DFT results

crystal & symmetry & system & functional & remark & result \\
\hline
Ta & Im-3m & freestanding [110]-oriented nanowire, 1.54 nm in diameter,, 48 atoms per repeat, 300 K, current along the wire & RPBE on rescaled r2SCAN geometries & not checked against measurements; functionals differ widely on its moments & ballistic-limit conductance (chemical potential shift Δμ = -0.2 eV) 13.2 G₀; ballistic-limit conductance (chemical potential shift Δμ = -0.1 eV) 11.2 G₀; ballistic-limit conductance (chemical potential shift Δμ = +0.1 eV) 12.9 G₀; ballistic-limit conductance (chemical potential shift Δμ = +0.2 eV) 11.7 G₀ \\
AuAl2 & Fm-3m & free-standing 0.59 nm diameter [100] nanowire, 9 atoms per repeat, as Al6Au3, 300 K, current along the wire & r2SCAN & not checked against measurements; partly reconstructed from the ideal cut; magnetic here, unlike the bulk, perhaps spuriously; another spin state competes; very sensitive to the Fermi level & ballistic conductance 1.60 G₀; area-normalized ballistic conductance 0.459 ×10¹⁵ S/m²; specific ballistic conductance (G/A) divided by its bulk value 0.626; conductivity relative to bulk at the same constant relaxation time 0.456; G↑/(G↑ + G↓) in the ballistic limit (↑ = majority spin) 43 % \\
PdSi & Pnma & freestanding [010]-oriented nanowire, 0.47 nm in diameter,, 4 atoms per repeat, as Pd2Si2, 300 K, current along the wire & PBEsol + non-self-consistent spin-orbit coupling on rescaled r2SCAN geometries & not checked against measurements; gapped, so only thermal carriers conduct and the value is very unsure & ballistic conductance 0.183 G₀; area-normalized ballistic conductance 0.0836 ×10¹⁵ S/m²; specific ballistic conductance (G/A) divided by its bulk value 0.170; conductivity relative to bulk at the same constant relaxation time 0.107 \\
Os$_2$Al$_3$ & I4/mmm & freestanding [100]-oriented nanowire, 1.06 nm in diameter,, 20 atoms per repeat, as Al12Os8, 300 K, current along the wire & RPBE on rescaled r2SCAN geometries & not checked against measurements; functionals differ widely on its moments & ballistic-limit conductance (chemical potential shift Δμ = -0.2 eV) 7.85 G₀; ballistic-limit conductance (chemical potential shift Δμ = -0.1 eV) 7.72 G₀; ballistic-limit conductance (chemical potential shift Δμ = +0.1 eV) 8.08 G₀; ballistic-limit conductance (chemical potential shift Δμ = +0.2 eV) 7.38 G₀ \\
TaSi$_2$ & P6$_2$22 & freestanding [10-10]-oriented nanowire, 0.97 nm in diameter,, 42 atoms per repeat, as Ta14Si28, 300 K, current along the wire & r2SCAN & not checked against measurements; partly reconstructed from the ideal cut & ballistic-limit conductance (chemical potential shift Δμ = -0.2 eV) 2.88 G₀; ballistic-limit conductance (chemical potential shift Δμ = -0.1 eV) 2.05 G₀; ballistic-limit conductance (chemical potential shift Δμ = +0.1 eV) 3.14 G₀; ballistic-limit conductance (chemical potential shift Δμ = +0.2 eV) 2.36 G₀ \\
Ni$_2$Al$_3$ & P-3m1 & freestanding [0001]-oriented nanowire, 1.19 nm in diameter,, 40 atoms per repeat, as Al24Ni16, 300 K, current along the wire & RPBE on rescaled r2SCAN geometries & not checked against measurements & ballistic conductance 9.00 G₀; area-normalized ballistic conductance 0.608 ×10¹⁵ S/m²; specific ballistic conductance (G/A) divided by its bulk value 1.35; conductivity relative to bulk at the same constant relaxation time 0.864 \\
PtAl$_2$ & Fm-3m & freestanding [100]-oriented nanowire, 0.58 nm in diameter,, 9 atoms per repeat, as Al6Pt3, 300 K, current along the wire & r2SCAN & not checked against measurements & ballistic-limit conductance (chemical potential shift Δμ = -0.2 eV) 0.644 G₀; ballistic-limit conductance (chemical potential shift Δμ = -0.1 eV) 0.0180 G₀; ballistic-limit conductance (chemical potential shift Δμ = +0.1 eV) 0.0316 G₀; ballistic-limit conductance (chemical potential shift Δμ = +0.2 eV) 0.990 G₀ \\
Re & P6$_3$/mmc & freestanding [10-10]-oriented nanowire, 1.05 nm in diameter,, 28 atoms per repeat, 300 K, current along the wire & PBEsol on rescaled r2SCAN geometries & not checked against measurements; functionals differ widely on its moments & ballistic-limit conductance (chemical potential shift Δμ = -0.2 eV) 5.23 G₀; ballistic-limit conductance (chemical potential shift Δμ = -0.1 eV) 5.89 G₀; ballistic-limit conductance (chemical potential shift Δμ = +0.1 eV) 8.21 G₀; ballistic-limit conductance (chemical potential shift Δμ = +0.2 eV) 6.09 G₀ \\
Co & Fm-3m & freestanding [100]-oriented nanowire, 1 nm in diameter,, 26 atoms per repeat, 300 K, current along the wire & RPBE on rescaled PBEsol geometries & not checked against measurements; a lower magnetic state may have been missed & ballistic conductance 11.7 G₀; area-normalized ballistic conductance 1.10 ×10¹⁵ S/m²; specific ballistic conductance (G/A) divided by its bulk value 0.670; conductivity relative to bulk at the same constant relaxation time 0.692; G↑/(G↑ + G↓) in the ballistic limit (↑ = majority spin) 45 % \\
Al$_3$Zr & I4/mmm & freestanding [100]-oriented nanowire, 0.47 nm in diameter,, D023 structure, 4 atoms per repeat, as Al3Zr, 300 K, current along the wire & RPBE on rescaled r2SCAN geometries & not checked against measurements; functionals differ widely on its moments; very sensitive to the Fermi level & ballistic conductance 1.74 G₀; area-normalized ballistic conductance 0.768 ×10¹⁵ S/m²; specific ballistic conductance (G/A) divided by its bulk value 1.80; conductivity relative to bulk at the same constant relaxation time 0.978; G↑/(G↑ + G↓) in the ballistic limit (↑ = majority spin) 29 % \\
Ru$_2$Si & Pnma & freestanding [100]-oriented nanowire, 0.87 nm in diameter,, 24 atoms per repeat, as Ru16Si8, 300 K, current along the wire & PBEsol on rescaled r2SCAN geometries & not checked against measurements; partly reconstructed from the ideal cut & ballistic-limit conductance (chemical potential shift Δμ = -0.2 eV) 3.59 G₀; ballistic-limit conductance (chemical potential shift Δμ = -0.1 eV) 3.03 G₀; ballistic-limit conductance (chemical potential shift Δμ = +0.1 eV) 3.22 G₀; ballistic-limit conductance (chemical potential shift Δμ = +0.2 eV) 4.19 G₀ \\
CoAl & Pm-3m & free-standing 1.47 nm diameter [111] nanowire, 74 atoms per repeat, as Al37Co37, 300 K, current along the wire & PBEsol & not checked against measurements; functionals differ widely on its moments; the k-mesh may miscount a channel & ballistic-limit conductance (chemical potential shift Δμ = -0.2 eV) 12.3 G₀; ballistic-limit conductance (chemical potential shift Δμ = -0.1 eV) 8.59 G₀; ballistic-limit conductance (chemical potential shift Δμ = +0.1 eV) 10.8 G₀; ballistic-limit conductance (chemical potential shift Δμ = +0.2 eV) 8.96 G₀ \\
TiSi2 & Cmcm & free-standing 0.45 nm diameter [100] nanowire, 4 atoms per repeat, as TiSi3, 300 K, current along the wire & PBEsol on rescaled r2SCAN geometries & not checked against measurements; partly reconstructed from the ideal cut & ballistic conductance 1.73 G₀; area-normalized ballistic conductance 0.842 ×10¹⁵ S/m²; specific ballistic conductance (G/A) divided by its bulk value 2.22; conductivity relative to bulk at the same constant relaxation time 1.64; G↑/(G↑ + G↓) in the ballistic limit (↑ = majority spin) 46 % \\
HfN & Fm-3m & free-standing 0.44 nm diameter [100] nanowire, 6 atoms per repeat, as Hf3N3, 300 K, current along the wire & RPBE on rescaled r2SCAN geometries & not checked against measurements; run without spin, though it may be magnetic & ballistic conductance 1.40 G₀; area-normalized ballistic conductance 0.696 ×10¹⁵ S/m²; specific ballistic conductance (G/A) divided by its bulk value 0.668; conductivity relative to bulk at the same constant relaxation time 0.306 \\